{"formula": "decomposition of MoO₂Cl₂* to MoOCl₂* + O* over silicon-terminated tetragonal MoSi₂(112) with preadsorbed hydrogen (7.3 atoms/nm²)", "case": "surface cell area 1.24 nm²", "xc": "harmonic transition-state theory on RPBE//rev-vdW-DF2", "remark": "the surface itself rearranges; the layer rearranges into a higher form than its reference, and a lower one may exist; an adsorbed state may be short-lived; it may split as it lands; may be too fast, as any rise to the separated fragments isn't counted", "log10 of the forward rate constant in s⁻¹ (200 °C)": 6.3, "log10 of the forward rate constant in s⁻¹ (300 °C)": 7.6, "log10 of the forward rate constant in s⁻¹ (400 °C)": 8.4}
{"formula": "amorphous oxide of In and Ga in the atomic ratio 1:2", "case": "O atom (bonded to 3 Ga at 1.85 to 2.02 Å), pristine structure from quench run 5", "xc": "r²SCAN", "remark": "such values missed their lab check; a learned potential made the glass", "quadrupole coupling C_Q of ¹⁷O [MHz]": 5.17, "field-gradient asymmetry η": 0.46}